Computed values

According to PBEsol on HSE06 geometries, a Nb–N defect pair (Nb_Hf–N_i) in monoclinic hafnium oxide (charge +1, spin 1/2, about C1 symmetry, nucleus: Nb with 7 O at 1.98 to 2.29 Å and 1 N at 2.09 Å, part of the defect, 2.09 Å from the atom with the most spin) (remark: this charge is never the stable one) has a Voronoi spin population of the atom of -0.015 electrons.
According to DD-PBE0 on HSE06 geometries, interstitial Rh in 4H-SiC [P63mc] (4H polytype, charge 0, spin 1/2, about C1 symmetry, nucleus: Si with 4 C at 1.85 to 2.01 Å and 1 Rh at 2.30 Å, 1.93 Å from the atom with the most spin) has a Voronoi spin population of the atom of 0.000 electrons.
At the r2SCAN on HSE06 geometries level, substitutional Co on the Hf site (Co_Hf) in ordered Hf0.5Zr0.5O2 [No. 7] (polar orthorhombic phase, Hf and Zr in alternate (001) planes, charge 0, spin 5/2, about C1 symmetry, nucleus: Co with 6 O at 1.96 to 2.09 Å, part of the defect and with the most spin) (remark: a lower, rearranged state exists) shows a Voronoi spin population of the atom of 3.126 electrons.
At the r2SCAN on HSE06 geometries level, a N–Zn defect pair (N_O–Zn_Sn) in rutile tin dioxide (charge -2, spin 1/2, about C2v symmetry, nucleus: Zn with 1 N at 2.06 Å and 5 O at 2.06 to 2.14 Å, part of the defect, 2.06 Å from the atom with the most spin) shows a Voronoi spin population of the atom of 0.002 electrons.